{"formula": "decomposition of surface-bound CH3NH to surface-bound CH3N and hydrogen adatom on Mo(321)", "xc": "rev-vdW-DF2", "remark": "not checked against measurements", "surface reaction energy ΔE, each adsorbate in its own cell [eV]": -0.50}
{"formula": "amorphous Al2O3 with 7.2 OH/nm²", "case": "reaction [C8H17S]* + Mo(CO)6 → [C8H17S]Mo(CO)5* + CO at a full inhibitor layer of 1-octanethiol (bound by OctSH + OH* → C8H17S* + H2O; 4.5 per nm²), in-plane cell area 1.11 nm²", "xc": "r²SCAN+rVV10", "remark": "not checked against measurements; one patch of a glass that a learned potential made; the separated products may be too high; the slab has a lower form", "reaction energy to the fully separated products, referenced to the separated reactants [eV]": 1.68}
{"formula": "reaction TaCp(CO)4* → Ta(cyclo[CCHCHCHCH])(CO)4* + H* on Al-terminated Al3Ta(110)", "xc": "r²SCAN+rVV10//rev-vdW-DF2", "remark": "this method puts whole depositions too far uphill", "surface reaction energy ΔE, each adsorbate in its own cell [eV]": -0.26}
{"formula": "reaction SiF* → F* + Si* on Si-terminated C49-TiSi2(021) (axes a < c < b)", "xc": "RPBE//rev-vdW-DF2", "remark": "not checked against measurements", "surface reaction energy ΔE, each adsorbate in its own cell [eV]": 0.35}
{"formula": "bare Ru(0001)", "case": "reaction AlH3(NMe3) → AlH2(NMe3)* + H* (AlH3(NMe3) = trihydrido(trimethylamine)aluminium) at a full inhibitor layer of aniline (bound by aniline → C6H6N* + ½ H2; 1.9 per nm²), 1.57 nm² cell", "xc": "rev-vdW-DF2//r²SCAN+rVV10", "remark": "not checked against measurements; no path to this product was searched", "energy change of reaction from isolated reactants to adsorbed products [eV]": -3.17}
{"formula": "W(110) clean surface", "case": "reaction MoOCl4 → MoOCl3* + Cl* (dissociative adsorption), in-plane supercell area 1.13 nm²", "xc": "r²SCAN+rVV10", "remark": "not checked against measurements; a structure isn't fully relaxed", "energy change from the separated reactants to the product, at the best site located [eV]": -7.41}
{"formula": "clean Cu(111) surface", "case": "reaction Ru(tmm)(CO)3 → Ru(tmm)(CO)2* + CO* (Ru(tmm)(CO)3 = tricarbonyl(trimethylenemethane)ruthenium) at a full inhibitor layer of butylamine (bound by BuNH2 → C4H10N* + ½ H2; 6.1 per nm²), less one molecule per cell,, in-plane cell area 1.48 nm²", "xc": "r²SCAN+rVV10", "remark": "not checked against measurements", "energy change of reaction from isolated reactants to adsorbed products [eV]": 1.92}
{"formula": "SiF2I2* → SiFI2* + F* on the Si-terminated NiSi2(111) surface", "xc": "RPBE//rev-vdW-DF2", "remark": "not checked against measurements", "surface reaction energy ΔE, each adsorbate in its own cell [eV]": -0.75}
{"formula": "bare TiN(100) slab", "case": "reaction [C2H3O2]* + Zr(NMe2)4 → NMe2* + [C2H3O2]Zr(NMe2)3* (Zr(NMe2)4 = tetrakis(dimethylamido)zirconium) at a full inhibitor layer of acetic acid (bound by AcOH → C2H3O2* + ½ H2; 5.6 per nm²), less one molecule per cell,, in-plane cell area 1.78 nm²", "xc": "rev-vdW-DF2//r²SCAN+rVV10", "remark": "not checked against measurements", "energy change of reaction from isolated reactants to adsorbed products [eV]": -0.15}
{"formula": "mono-H-terminated Si(111), one H per top-layer Si", "case": "etch step (*Si)SiH3 → *SiH + SiH2(g) (SiH2 leaving), 1.15 nm² slab cell", "xc": "RPBE//r²SCAN+rVV10", "remark": "r2SCAN+rVV10 missed its lab check on desorption; a structure isn't fully relaxed", "E_rxn to the isolated products [eV]": 2.44}
{"formula": "the reaction H2* → 2 H* on Al/Sc-terminated Al3Sc(111)", "xc": "optB88-vdW//rev-vdW-DF2", "remark": "not checked against measurements", "surface reaction energy ΔE, each adsorbate in its own cell [eV]": -0.60}
{"formula": "amorphous SiO2 with 4.1 OH per nm²", "case": "reaction O-H* + Mo(NMe2)4 → O-Mo(NMe2)3* + HNMe2 (Mo(NMe2)4 = tetrakis(dimethylamido)molybdenum) at a full inhibitor layer of (dimethylamino)trimethylsilane (bound by SiMe3(NMe2) + H* → SiC3H9* + C2H7N; 2.8 per nm²), 1.45 nm² cell", "xc": "rev-vdW-DF2//r²SCAN+rVV10", "remark": "not checked against measurements; one patch of a glass that a learned potential made; the slab has a lower form", "energy change of reaction from isolated reactants to adsorbed products [eV]": 1.52, "reaction energy to the fully separated products, referenced to the separated reactants [eV]": 0.95}
{"formula": "Si3N4 in the amorphous state", "case": "reaction Si-N + H2S → Si-SH + H-N of one molecule with one Si-N bond, for one representative 1.65 Å Si–N bond, attacked Si coordinated by 4 N, leaving N by 2 Si, Si–N–Si angle 129°", "xc": "PBE0-D3(BJ) on r²SCAN+rVV10 geometries", "remark": "the same calculation in r2SCAN+rVV10 missed its lab check on reaction energies; a learned potential made the glass; other bonds change too; the attacked bond doesn't fully break", "energy change on reaction, starting from the free gas and the gas-free glass (negative when favoured) [eV]": 1.74}
{"formula": "the reaction SiF2I2* → SiFI2* + F* on Si-terminated Mo3Si(110)", "xc": "rev-vdW-DF2", "remark": "not checked against measurements", "surface reaction energy ΔE, each adsorbate in its own cell [eV]": -0.38}
{"formula": "cyclo[CH2CH2CH2CH2CH2CH]* → cyclo[CH2CH2CH2CH2CHCH]* + H* on Ni(111)", "xc": "r²SCAN+rVV10//rev-vdW-DF2", "remark": "not checked against measurements", "surface reaction energy ΔE, each adsorbate in its own cell [eV]": -0.44}
{"formula": "amorphous HfO2 with 6.7 OH/nm²", "case": "reaction O-H* + Ru(EtCp)2 → O-Ru(EtCp)* + EtCpH (Ru(EtCp)2 = bis(ethylcyclopentadienyl)ruthenium) at a full inhibitor layer of trimethoxy(propyl)silane (bound by Si(nPr)(OMe)3 + H* → SiC5H13O2* + CH4O; 2.5 per nm²), less one molecule per cell,, in-plane cell area 1.19 nm²", "xc": "rev-vdW-DF2//r²SCAN+rVV10", "remark": "not checked against measurements; a surface atom is drawn up, over an unknown barrier; one patch of a glass that a learned potential made", "energy change of reaction from isolated reactants to adsorbed products [eV]": 1.60}
{"formula": "reaction Ir(chd)* → Ir(cyclo[CH2CHCHCHCHCH])* + H* on Ir(211)", "case": "chd: 1,3-cyclohexadiene", "xc": "optB88-vdW//rev-vdW-DF2", "remark": "this method puts whole depositions too far uphill", "surface reaction energy ΔE, each adsorbate in its own cell [eV]": -0.50}
{"formula": "bare Rh(111)", "case": "reaction AlHMe2 → AlMe2* + H* (dissociative adsorption), 0.99 nm² cell", "xc": "RPBE//r²SCAN+rVV10", "remark": "not checked against measurements; its electronic state is in doubt; r2SCAN+rVV10's magnetism here may be an artefact", "energy change from the separated reactants to the product, at the best site located [eV]": -2.03}
{"formula": "reaction C2H6* → 2 CH3* on Al-terminated θ-CuAl2(001)", "xc": "rev-vdW-DF2", "remark": "not checked against measurements", "surface reaction energy ΔE, each adsorbate in its own cell [eV]": -0.13}
{"formula": "decomposition of surface-bound Si3H8 to SiH3SiH2* and SiH3* on Ru/Si-terminated CsCl-type RuSi (110)", "xc": "optB88-vdW//rev-vdW-DF2", "remark": "not checked against measurements; an adsorbate has partly split; a bond is so stretched that an adsorbate may be little more than its pieces", "surface reaction energy ΔE, each adsorbate in its own cell [eV]": -0.04}
{"formula": "otherwise adsorbate-free β2(2×4) GaAs(001)", "case": "reaction Ga(CH3)2* → GaCH3* + CH3* (decomposition of an adsorbed fragment; the group's CH3 moves to a surface Ga atom that is two bonds from its site, and its Ga atom bonds to a surface As atom that is bonded to its site) at a threefold atom at the trench's edge and the dimer atom that it bears (Ga-CH3 and As-Ga(CH3)2), in-plane supercell area 2.55 nm²", "xc": "RPBE//r²SCAN+rVV10", "remark": "not checked against measurements; the surface rearranged as it relaxed", "E_rxn [eV]": 0.33, "reaction energy to the product at the most stable site found [eV]": -0.09}
{"formula": "elementary step Si3H8* → SiH3SiH2SiH2* + H* on the Si-terminated (011) surface of PtSi (axes b < a < c)", "xc": "RPBE//rev-vdW-DF2", "remark": "not checked against measurements", "surface reaction energy ΔE, each adsorbate in its own cell [eV]": -1.36}
{"formula": "amorphous hydrogenated silicon-rich nitride (SiN:H) with 13 atomic percent hydrogen (simulation cell Si52N56H16)", "case": "reaction Si-Si + HF → Si-F + H-Si of one molecule with one Si-Si bond, at one 2.44 Å bond picked for a low product, with the attacked Si bonded to 3 N and 1 Si, and the leaving Si to 3 N and 1 Si at angles of 90°, 114° and 119° to the bond", "xc": "r²SCAN on r²SCAN+rVV10 geometries", "remark": "the same calculation in r2SCAN+rVV10 missed its lab check on reaction energies; the glass is a bond-switching model", "energy change on reaction, starting from the free gas and the gas-free glass (negative when favoured) [eV]": -1.63}
{"formula": "4H-SiC(0001) surface with one OH group bonded to each topmost Si", "case": "reaction O-H* + RuO4 → O-RuO3(OH)*, in-plane cell area 0.98 nm²", "xc": "HSE06-D3(BJ)//r²SCAN+rVV10", "remark": "not checked against measurements; on the hexagonally stacked one of this polytype's two terraces; the path was followed in a higher electronic state", "energy change of reaction from isolated reactants to adsorbed products [eV]": 1.06}
{"formula": "the reaction AlHI2* → AlHI* + I* on Al/Rh-terminated RhAl(110)", "xc": "r²SCAN+rVV10//rev-vdW-DF2", "remark": "this method puts whole depositions too far uphill; a bond is so stretched that an adsorbate may be little more than its pieces", "surface reaction energy ΔE, each adsorbate in its own cell [eV]": -0.52}
{"formula": "O2* dissociation to 2 O* on Si-terminated tetragonal MoSi2(112) in the presence of preadsorbed oxygen (7.3 atoms/nm²)", "case": "slab cell with a surface area of 1.24 nm²", "xc": "rev-vdW-DF2", "remark": "not checked against measurements; the surface itself rearranges; the layer rearranges into a lower form than its reference; an adsorbed state may be short-lived; it may split as it lands; the layer has a lower arrangement that the search missed; may include a further rebuilding of the surface", "surface reaction energy ΔE, each adsorbate in its own cell [eV]": -5.70}
{"formula": "the reaction SiH3I* → SiH2I* + H* on Si-terminated CoSi2(111)", "xc": "r²SCAN+rVV10//rev-vdW-DF2", "remark": "not checked against measurements", "surface reaction energy ΔE, each adsorbate in its own cell [eV]": -1.37}
{"formula": "the reaction WOCl4* + H* → WOCl3* + HCl* on Si-terminated tetragonal WSi2(112)", "xc": "rev-vdW-DF2", "remark": "this method puts whole depositions too far uphill; the surface itself rearranges", "surface reaction energy ΔE, each adsorbate in its own cell [eV]": 0.65}